Compound  Symmetry  Case  Method  Remark  Surface energy [J/m2]
Zr3Zn4In2  C2/m  (010) surface, 6.6 Å film  r²SCAN  -  1.6
WCoPt₂(100) slab  I4/mmm  7.5 Å film  HSE  doubtful: it includes the strain energy of another functional's geometry  2.3
Sr₂ZrSnO₆(010) slab  P2₁/c  8.7 Å film  SevenNet-l3i5+D3(BJ) (machine-learned potential)  -  1.5
BaPdGe(001) slab  P2₁3  13.5 Å film  PET-OMat-S (machine-learned potential)  -  0.7
BaAg₂GeS₄(010) slab  I222  10.3 Å film  HISS  doubtful: it includes the strain energy of another functional's geometry  0.3
PdCu₅(100) slab  Cmmm  3.7 Å film  HSE  doubtful: it includes the strain energy of another functional's geometry  1.4
Ta₅Fe(101) slab  P4/mmm  9.1 Å film  HSE  doubtful: it includes the strain energy of another functional's geometry  2.9
HfRhCuZn(110) slab  F4̄3m  4.4 Å film  HSE  doubtful: it includes the strain energy of another functional's geometry  1.6
ScZr2Au6  C2/m  (100) surface, 4.3 Å film  r2SCAN+SOC  doubtful: it includes the strain energy of another functional's geometry  1.8
Pt₇Ag₆(101̄1) slab  R3̄m  9.0 Å film  GGA-PBEsol  -  1.4
Cs₂RbI₃(100) slab  Immm  8.0 Å film  GGA-PBEsol  -  0.2
Y₅S₆(010) slab  C2/m  5.8 Å film  MACE-MPA-0 (machine-learned potential)  -  1.3